Simulation summary

formula	space group	case	method	result
BeCdGe2As4	I-4	interstitial Be	the study of a defect (r2SCAN, against HSE06's band edges)	formation energy of the defect with the Fermi level at mid-gap, under growth conditions that favour it 2.36 eV; interstitial E$_{f}$ at E$_{F}$ = E$_{g}$/2 (elemental chemical potential) 1.84 eV
ordered MgSn$_{0.5}$Ge$_{0.5}$P$_{2}$	I$\bar{4}$	Al substituting for Sn (AlSn)	the study of a defect (r2SCAN, against HSE06's band edges)	formation energy of the defect with the Fermi level at mid-gap, under growth conditions that favour it 0.41 eV; ΔH$_{f}$ of the defect at E$_{F}$ = E$_{VBM}$ + E$_{g}$/2 on its energetically preferred site, in its most favorable growth limit 0.41 eV
SnGe$_{2}$O$_{6}$	C2/c	Be interstitial ($\mathrm{Be_{i}}$)	the study of a defect (r2SCAN, against HSE06's band edges, with one trapped carrier's self-interaction removed)	formation energy of the defect with the Fermi level at mid-gap, under growth conditions that favour it -0.91 eV; interstitial E$_{f}$ at E$_{F}$ = E$_{g}$/2 (elemental chemical potential) -4.18 eV
alumotantite (aluminium tantalate)	-	O self-interstitial ($\mathrm{O_{i}}$)	the study of a defect (r2SCAN, against HSE06's band edges)	formation energy of the defect with the Fermi level at mid-gap, under growth conditions that favour it 3.82 eV; interstitial E$_{f}$ at E$_{F}$ = E$_{g}$/2 (elemental chemical potential) 2.72 eV
alpha-silicon nitride	-	Ga substituting for Si (GaSi)	the study of a defect (r2SCAN, against HSE06's band edges, with one trapped carrier's self-interaction removed)	formation energy of the defect with the Fermi level at mid-gap, under growth conditions that favour it 0.45 eV
titanium(IV) carbonate	P2$_{1}$/c	H interstitial ($\mathrm{H_{i}}$)	the study of a defect (r2SCAN+rVV10, against HSE06's band edges, with one trapped carrier's self-interaction removed)	formation energy of the defect with the Fermi level at mid-gap, under growth conditions that favour it -0.56 eV
PbSnTe$_{2}$	P4/mmm	Li interstitial ($\mathrm{Li_{i}}$)	the study of a defect (r2SCAN+rVV10, against HSE06's band edges)	formation energy of the defect with the Fermi level at mid-gap, under growth conditions that favour it 0.86 eV; interstitial E$_{f}$ at E$_{F}$ = E$_{g}$/2 (elemental chemical potential) -0.63 eV
Ca$_{2}$ZrO$_{4}$	Pbam	Cl interstitial ($\mathrm{Cl_{i}}$)	the study of a defect (r2SCAN, against HSE06's band edges)	formation energy of the defect with the Fermi level at mid-gap, under growth conditions that favour it 2.87 eV; interstitial E$_{f}$ at E$_{F}$ = E$_{g}$/2 (elemental chemical potential) 1.42 eV
platinum monosulfide	P4$_{2}$/m	Li interstitial ($\mathrm{Li_{i}}$)	the study of a defect (r2SCAN, against HSE06's band edges)	formation energy of the defect with the Fermi level at mid-gap, under growth conditions that favour it 0.80 eV; interstitial E$_{f}$ at E$_{F}$ = E$_{g}$/2 (elemental chemical potential) -0.98 eV
MgB$_{9}$N	R$\bar{3}$m	Al interstitial ($\mathrm{Al_{i}}$)	the study of a defect (r2SCAN, against HSE06's band edges)	formation energy of the defect with the Fermi level at mid-gap, under growth conditions that favour it 4.31 eV; interstitial E$_{f}$ at E$_{F}$ = E$_{g}$/2 (elemental chemical potential) 4.28 eV
ordered In$_{0.125}$Ga$_{0.875}$As	F$\bar{4}$3m	C interstitial ($\mathrm{C_{i}}$)	the study of a defect (r2SCAN, against HSE06's band edges)	formation energy of the defect with the Fermi level at mid-gap, under growth conditions that favour it 4.42 eV; interstitial E$_{f}$ at E$_{F}$ = E$_{g}$/2 (elemental chemical potential) 4.42 eV
Ga$_{4}$SnSb$_{2}$Se	I$\bar{4}$2m	Ge substituting for Sb (GeSb)	the study of a defect (r2SCAN+rVV10, against HSE06's band edges)	formation energy of the defect with the Fermi level at mid-gap, under growth conditions that favour it 0.01 eV
AgCuGa$_{2}$O$_{4}$	P$\bar{6}$m2	Ga self-interstitial ($\mathrm{Ga_{i}}$)	the study of a defect (r2SCAN, against HSE06's band edges)	formation energy of the defect with the Fermi level at mid-gap, under growth conditions that favour it 4.91 eV; interstitial E$_{f}$ at E$_{F}$ = E$_{g}$/2 (elemental chemical potential) 1.86 eV
Cu$_{2}$ZnSiTeSe$_{3}$	Cm	Ti substituting for Cu (TiCu)	the study of a defect (r2SCAN, against HSE06's band edges)	formation energy of the defect with the Fermi level at mid-gap, under growth conditions that favour it 2.47 eV
bismuth(III) sulfide	Pnma	O interstitial ($\mathrm{O_{i}}$)	the study of a defect (r2SCAN+rVV10, against HSE06's band edges)	formation energy of the defect with the Fermi level at mid-gap, under growth conditions that favour it 1.24 eV; interstitial E$_{f}$ at E$_{F}$ = E$_{g}$/2 (elemental chemical potential) -0.73 eV
galena (lead(II) sulfide)	-	Al interstitial ($\mathrm{Al_{i}}$)	the study of a defect (r2SCAN+rVV10, against HSE06's band edges)	formation energy of the defect with the Fermi level at mid-gap, under growth conditions that favour it 1.19 eV; interstitial E$_{f}$ at E$_{F}$ = E$_{g}$/2 (elemental chemical potential) -0.09 eV
MoSeS	P-3m1	N on S's site	the study of a defect (r2SCAN+rVV10, against HSE06's band edges)	formation energy of the defect with the Fermi level at mid-gap, under growth conditions that favour it 1.15 eV
ordered In$_{0.125}$Ga$_{0.875}$Sb	F$\bar{4}$3m	Fe interstitial ($\mathrm{Fe_{i}}$)	the study of a defect (r2SCAN+rVV10, against HSE06's band edges)	formation energy of the defect with the Fermi level at mid-gap, under growth conditions that favour it 2.31 eV; interstitial E$_{f}$ at E$_{F}$ = E$_{g}$/2 (elemental chemical potential) 2.26 eV
CdBe$_{2}$Se$_{3}$	Fdd2	Ag substituting for Cd (AgCd)	the study of a defect (r2SCAN, against HSE06's band edges, with one trapped carrier's self-interaction removed)	formation energy of the defect with the Fermi level at mid-gap, under growth conditions that favour it -0.30 eV; ΔH$_{f}$ of the defect at E$_{F}$ = E$_{VBM}$ + E$_{g}$/2 on its energetically preferred site, in its most favorable growth limit -0.30 eV
Ba$_{3}$TaAs$_{3}$O	Pnma	vanadium substituting for Ta	the study of a defect (r2SCAN+rVV10, against HSE06's band edges)	formation energy of the defect with the Fermi level at mid-gap, under growth conditions that favour it -0.05 eV; ΔH$_{f}$ of the defect at E$_{F}$ = E$_{VBM}$ + E$_{g}$/2 on its energetically preferred site, in its most favorable growth limit -0.05 eV
In$_{4}$GeSe$_{4}$	Pa$\bar{3}$	Be interstitial ($\mathrm{Be_{i}}$)	the study of a defect (r2SCAN, against HSE06's band edges)	formation energy of the defect with the Fermi level at mid-gap, under growth conditions that favour it 0.64 eV; interstitial E$_{f}$ at E$_{F}$ = E$_{g}$/2 (elemental chemical potential) 0.12 eV
calcium metagermanate perovskite	Pnma	Sn substituting for Ca (SnCa)	the study of a defect (r2SCAN, against HSE06's band edges, with one trapped carrier's self-interaction removed)	formation energy of the defect with the Fermi level at mid-gap, under growth conditions that favour it -0.42 eV
In$_{6}$MoO$_{12}$	R$\bar{3}$	Cr substituting for In (CrIn)	the study of a defect (r2SCAN, against HSE06's band edges)	formation energy of the defect with the Fermi level at mid-gap, under growth conditions that favour it -0.06 eV
Cu3In2GaSe6	C2	Pt on Cu's site	the study of a defect (r2SCAN, against HSE06's band edges)	formation energy of the defect with the Fermi level at mid-gap, under growth conditions that favour it 1.71 eV